Simulation summary

GaAlSbP (Cm) | PBEsol | crystal density: 4.263 g/cm^3 | average nearest-neighbor distance: 2.433 Å | lattice parameter along the a axis: 13.58 Å | lattice constant b: 4.095 Å | c-axis lattice parameter: 11.59 Å | β (conventional cell): 115.2 °
B3 In1 Sc9 Sn2 (P-3m1, #164) | r²SCAN | crystal density: 4.310 g/cm^3 | average nearest-neighbor distance: 2.523 Å | lattice parameter along the a axis: 6.593 Å | c-axis lattice parameter: 8.077 Å | mean In–neighbor distance (12 nearest neighbors): 3.292 Å | mean Sn–neighbor distance (12 nearest neighbors): 3.299 Å
Hf1 O6 Sr2 Zr1 (I4/m, #87) | PBEsol | crystal density: 6.609 g/cm^3 | average nearest-neighbor distance: 2.173 Å | mean Hf–neighbor distance (6 nearest neighbors): 2.066 Å | mean Zr–neighbor distance (6 nearest neighbors): 2.086 Å
As2 Co3 Mn3 P1 (P-6, #174) | PBE | crystal density: 7.787 g/cm^3 | average nearest-neighbor distance: 2.325 Å | lattice parameter along the a axis: 6.017 Å | c-axis lattice parameter: 3.554 Å | mean P–neighbor distance (9 nearest neighbors): 2.385 Å | mean As–neighbor distance (9 nearest neighbors): 2.458 Å
Cd6 In6 Mg1 Zn3 (P1, #1) | PBEsol | crystal density: 7.608 g/cm^3 | average nearest-neighbor distance: 2.865 Å | lattice parameter along the a axis: 5.726 Å | lattice constant b: 7.516 Å | c-axis lattice parameter: 8.337 Å | mean Mg–neighbor distance (12 nearest neighbors): 3.165 Å
NaLiTiCoO4 (Cm) | PBE | crystal density: 4.101 g/cm^3 | average nearest-neighbor distance: 2.044 Å | lattice parameter along the a axis: 10.39 Å | lattice constant b: 2.969 Å | c-axis lattice parameter: 5.306 Å | β (conventional cell): 96.98 °
Al2ClF5 (I4/mmm) | r²SCAN | crystal density: 2.878 g/cm^3 | average nearest-neighbor distance: 1.869 Å | lattice parameter along the a axis: 5.056 Å | c-axis lattice parameter: 8.325 Å | mean F–neighbor distance (2 nearest neighbors): 1.815 Å | mean Cl–neighbor distance (2 nearest neighbors): 2.280 Å
BiSbTe3 (P2/m) | PBE+D3(BJ) | crystal density: 7.285 g/cm^3 | average nearest-neighbor distance: 3.054 Å | mean Bi–neighbor distance (6 nearest neighbors): 3.140 Å | mean Sb–neighbor distance (6 nearest neighbors): 3.094 Å
In2 P1 Sb1 (P-4m2, #115) | LDA | crystal density: 5.468 g/cm^3 | average nearest-neighbor distance: 2.620 Å | mean P–neighbor distance (4 nearest neighbors): 2.575 Å | mean Sb–neighbor distance (4 nearest neighbors): 2.754 Å
PtNiGeSi (Pmn21) | PBEsol | crystal density: 10.45 g/cm^3 | average nearest-neighbor distance: 2.399 Å | lattice parameter along the a axis: 3.499 Å | lattice constant b: 5.510 Å | c-axis lattice parameter: 5.847 Å | mean Pt–neighbor distance (9 nearest neighbors): 2.578 Å
Ca6 Co1 Ni1 O12 Ti2 (R32, #155) | PBEsol | crystal density: 4.174 g/cm^3 | average nearest-neighbor distance: 2.061 Å | lattice parameter along the a axis: 9.212 Å | c-axis lattice parameter: 10.49 Å | mean Ni–neighbor distance (6 nearest neighbors): 2.142 Å | mean Co–neighbor distance (6 nearest neighbors): 2.133 Å
Ti1 W1 (Pm-3m, #221) | PBEsol | crystal density: 12.43 g/cm^3 | average nearest-neighbor distance: 2.719 Å | mean W–neighbor distance (8 nearest neighbors): 2.719 Å | mean Ti–neighbor distance (8 nearest neighbors): 2.719 Å
Cd1 Mg5 Se6 (P3m1, #156) | LDA | crystal density: 3.824 g/cm^3 | average nearest-neighbor distance: 2.549 Å | lattice parameter along the a axis: 4.186 Å | c-axis lattice parameter: 20.25 Å | mean Mg–neighbor distance (4 nearest neighbors): 2.546 Å
Ni1 Pt1 Te4 (C2/m, #12) | PBE+D3(BJ) | crystal density: 9.187 g/cm^3 | average nearest-neighbor distance: 2.605 Å | lattice parameter along the a axis: 12.28 Å | lattice constant b: 3.954 Å | c-axis lattice parameter: 6.844 Å | β (conventional cell): 123.8 °
PbB2C2 (I4/mcm) | PBE | crystal density: 6.723 g/cm^3 | average nearest-neighbor distance: 1.827 Å | lattice parameter along the a axis: 5.387 Å | c-axis lattice parameter: 8.606 Å | mean Pb–neighbor distance (16 nearest neighbors): 2.976 Å
Ge1 In1 O7 Si1 Y1 (P1, #1) | PBE | crystal density: 4.705 g/cm^3 | average nearest-neighbor distance: 1.788 Å | lattice parameter along the a axis: 4.865 Å | lattice constant b: 5.620 Å | c-axis lattice parameter: 5.688 Å | mean Si–neighbor distance (4 nearest neighbors): 1.654 Å
AlIn (P4/mmm) | r²SCAN | crystal density: 5.534 g/cm^3 | average nearest-neighbor distance: 3.072 Å | mean Al–neighbor distance (12 nearest neighbors): 3.115 Å | mean In–neighbor distance (12 nearest neighbors): 3.115 Å
CuZnS4 (P21/c) | r²SCAN | crystal density: 4.228 g/cm^3 | average nearest-neighbor distance: 2.180 Å | lattice parameter along the a axis: 5.825 Å | lattice constant b: 5.883 Å | c-axis lattice parameter: 5.894 Å | β (conventional cell): 90.03 °
C1 Ge7 (P-43m, #215) | PBE | crystal density: 5.253 g/cm^3 | average nearest-neighbor distance: 2.256 Å | lattice parameter along the a axis: 5.479 Å | mean C–neighbor distance (4 nearest neighbors): 2.131 Å | mean Ge–neighbor distance (4 nearest neighbors): 2.416 Å
Al2 Ga4 N3 Sb3 (Pm, #6) | PBEsol | crystal density: 5.466 g/cm^3 | average nearest-neighbor distance: 2.182 Å | lattice parameter along the a axis: 5.662 Å | lattice constant b: 3.195 Å | c-axis lattice parameter: 12.48 Å | β (conventional cell): 95.20 °
HfTiO4 (Pc) | PBEsol | crystal density: 7.458 g/cm^3 | average nearest-neighbor distance: 1.914 Å | lattice parameter along the a axis: 4.942 Å | lattice constant b: 4.957 Å | c-axis lattice parameter: 5.314 Å | β (conventional cell): 96.78 ° [observed: HfTiO4 (Pbcn): density 7.21 g/cm³]
Hf2Sn3S5Se5 (P3m1) | PBE+D3(BJ) | crystal density: 5.931 g/cm^3 | average nearest-neighbor distance: 2.622 Å | lattice parameter along the a axis: 3.716 Å | c-axis lattice parameter: 29.70 Å | mean Hf–neighbor distance (6 nearest neighbors): 2.592 Å
Al4 Ga2 In2 Se5 Te3 (Pm, #6) | r2SCAN+D3(BJ) | crystal density: 4.600 g/cm^3 | average nearest-neighbor distance: 2.506 Å | lattice parameter along the a axis: 6.812 Å | lattice constant b: 3.934 Å | β (conventional cell): 90.20 ° | mean In–neighbor distance (4 nearest neighbors): 2.710 Å
Cd1 Mg2 O5 Zn2 (Cm, #8) | PBE | crystal density: 4.727 g/cm^3 | average nearest-neighbor distance: 2.011 Å | lattice parameter along the a axis: 11.06 Å | lattice constant b: 3.325 Å | c-axis lattice parameter: 8.176 Å | β (conventional cell): 119.7 °
Mo1 O9 W2 (P-3m1, #164) | PBEsol | crystal density: 6.150 g/cm^3 | average nearest-neighbor distance: 1.896 Å | lattice parameter along the a axis: 5.368 Å | c-axis lattice parameter: 6.574 Å | mean W–neighbor distance (6 nearest neighbors): 1.900 Å | mean Mo–neighbor distance (6 nearest neighbors): 1.894 Å
As1 Li2 P1 Se4 (Cm, #8) | PBEsol | crystal density: 4.513 g/cm^3 | average nearest-neighbor distance: 2.410 Å | mean As–neighbor distance (3 nearest neighbors): 2.541 Å | mean P–neighbor distance (3 nearest neighbors): 2.342 Å
Mg1 O6 Ta1 V1 (Amm2, #38) | PBEsol | crystal density: 4.152 g/cm^3 | average nearest-neighbor distance: 1.796 Å | lattice parameter along the a axis: 5.410 Å | lattice constant b: 5.503 Å | c-axis lattice parameter: 9.464 Å | average distance from V to the nearest atom: 1.639 Å
Ga1 In3 S1 Se5 (P1, #1) | PBE | crystal density: 5.595 g/cm^3 | average nearest-neighbor distance: 2.615 Å | lattice parameter along the a axis: 6.827 Å | lattice constant b: 6.860 Å | c-axis lattice parameter: 7.267 Å | mean S–neighbor distance (4 nearest neighbors): 2.666 Å
Ga2PAs (Pmn21) | PBEsol | crystal density: 4.779 g/cm^3 | average nearest-neighbor distance: 2.376 Å | lattice parameter along the a axis: 3.912 Å | lattice constant b: 6.770 Å | c-axis lattice parameter: 6.439 Å | mean Ga–neighbor distance (4 nearest neighbors): 2.402 Å
Cu2 O4 Si1 (I4_1/amd, #141) | PBEsol | crystal density: 4.930 g/cm^3 | average nearest-neighbor distance: 1.738 Å | mean Si–neighbor distance (4 nearest neighbors): 1.658 Å
SiGe2N4 (Fd-3m) | PBEsol | crystal density: 5.761 g/cm^3 | average nearest-neighbor distance: 1.857 Å | lattice parameter along the a axis: 8.087 Å | mean Ge–neighbor distance (4 nearest neighbors): 1.992 Å | mean Si–neighbor distance (4 nearest neighbors): 1.803 Å
Cd2 Mg2 S2 Se1 Te1 (Pm, #6) | PBEsol | crystal density: 4.216 g/cm^3 | average nearest-neighbor distance: 2.530 Å | lattice parameter along the a axis: 6.899 Å | lattice constant b: 4.248 Å | c-axis lattice parameter: 14.63 Å | β (conventional cell): 90.07 °